Simulation summary

| compound | space group | system | theory | remark | result |
|---|---|---|---|---|---|
| MnCoB8 | P2/m, No. 10 | biaxially strained by +3% in the (001) plane, cell otherwise fixed | GGA-PBE | - | density of states within about 0.2 eV of the Fermi energy 0.341 states/eV per atom; spin polarization ratio near the Fermi energy 2.51 %; maximum local spin moment 0.618 μB; average of the two in-plane principal stresses (tension taken as positive) 14.67 GPa |
| Mg2Ni3P | R-3m, No. 166 | +1.5% strain applied along the [0001] axis | MACE-MPA-0 (machine-learned potential) | - | atomic volume 13.0 Å^3/atom |
| WSSe | P-3m1 | +2% biaxial strain in the (0001) plane | PBE+D3(BJ) | - | atomic volume 19.2 Å^3/atom |
| molybdenum diphosphide | C2/m, No. 12 | - | GGA-PBEsol | - | formation energy per atom -0.62 eV/atom |
| KNbO3 | Pm-3m | on the lattice of RbNbO3 | r²SCAN | doubtful | harmonic average of the effective mass of holes over crystal directions 1.547 m_0 |
| L21 YbAu2In | - | ε_biax = +0.75% in the (111) plane | GGA-PBEsol | - | density of states within about 0.2 eV of the Fermi energy 0.372 states/eV per atom; mean carrier speed at the Fermi energy 9.954 10⁵ m/s; E(ε) − E(0) 1.004 meV atom⁻¹; average of the two in-plane principal stresses (tension taken as positive) 1.103 GPa |
| Mn2BiCl | P4mm, No. 99 | - | vdW-DF-cx | - | net spin moment 0.00 μB/atom |
| Li6MgF8 | Fm-3m | - | PET-MAD-S 1.6 (machine-learned potential) | - | formation energy per atom -3.29 eV/atom |